Simulation summary

1. K2PdTe2 (space group Cmc21): r2SCAN meta-GGA density ρ 4.327 g/cm3, nearest-neighbor distance averaged over all atoms 2.989 Å, cell parameter a 4.031 Å, length of lattice vector b 12.77 Å, lattice constant c 13.12 Å, mean bond length between the Te site and its 2 nearest neighbours 2.665 Å
2. As2Se3S (space group Cm): HSE06+D3 density ρ 4.700 g/cm3, nearest-neighbor distance averaged over all atoms 2.313 Å, cell parameter a 15.31 Å, length of lattice vector b 3.796 Å, lattice constant c 12.18 Å, β angle of the conventional unit cell 123.3 deg
3. CoScTiZn (space group P4mm): r2SCAN meta-GGA density ρ 5.739 g/cm3, nearest-neighbor distance averaged over all atoms 2.658 Å, cell parameter a 3.121 Å, lattice constant c 6.452 Å, mean bond length between the Ti site and its 13 nearest neighbours 2.814 Å
4. ordered In0.25Ga0.75As0.25Sb0.75 (space group P3m1): r2SCAN meta-GGA density ρ 5.491 g/cm3, nearest-neighbor distance averaged over all atoms 2.613 Å, cell parameter a 4.319 Å, lattice constant c 14.31 Å, mean bond length between the As site and its 4 nearest neighbours 2.567 Å
5. CdGa2Sc2 (space group P4/mbm): r2SCAN meta-GGA density ρ 5.795 g/cm3, nearest-neighbor distance averaged over all atoms 2.689 Å
6. Ni8RhW2 (space group C2/m): r2SCAN meta-GGA density ρ 12.20 g/cm3, nearest-neighbor distance averaged over all atoms 2.494 Å, cell parameter a 13.03 Å, length of lattice vector b 3.608 Å, lattice constant c 5.621 Å, β angle of the conventional unit cell 104.3 deg
7. TiPdGe (space group P-6m2): r2SCAN meta-GGA density ρ 8.171 g/cm3, nearest-neighbor distance averaged over all atoms 2.604 Å, cell parameter a 4.283 Å, lattice constant c 2.903 Å, minimum distance from Pd to any other atom 2.473 Å
8. Au2K2Te4Zr (space group C2): GGA-PBEsol density ρ 6.279 g/cm3, nearest-neighbor distance averaged over all atoms 2.887 Å, cell parameter a 12.26 Å, length of lattice vector b 12.51 Å, lattice constant c 8.005 Å, β angle of the conventional unit cell 112.4 deg
9. MgCd4SSe4 (space group R3m): r2SCAN meta-GGA density ρ 4.938 g/cm3, nearest-neighbor distance averaged over all atoms 2.597 Å, cell parameter a 4.276 Å, lattice constant c 52.36 Å, mean bond length between the Cd site and its 4 nearest neighbours 2.628 Å
10. B3Ca2N6NaSr2 (space group Fmmm): HSE06 hybrid DFT density ρ 3.276 g/cm3, nearest-neighbor distance averaged over all atoms 1.783 Å, cell parameter a 7.378 Å, length of lattice vector b 10.12 Å, lattice constant c 10.72 Å, mean bond length between the Ca site and its 6 nearest neighbours 2.585 Å
11. RbBr3 (space group R-3m): HSE06 hybrid DFT density ρ 2.526 g/cm3, nearest-neighbor distance averaged over all atoms 2.782 Å, cell parameter a 5.646 Å, lattice constant c 23.23 Å, mean bond length between the Rb site and its 6 nearest neighbours 3.523 Å
12. AsBO5Zn (space group P3121): HSE06 hybrid DFT density ρ 4.639 g/cm3, nearest-neighbor distance averaged over all atoms 1.609 Å, cell parameter a 6.372 Å, lattice constant c 7.056 Å, mean bond length between the Zn site and its 10 nearest neighbours 2.535 Å